Calculated properties

Task: estimate the DFT (r2SCAN) result for RuSn8 (P-62m).
Answer: formation energy 0.09 eV/atom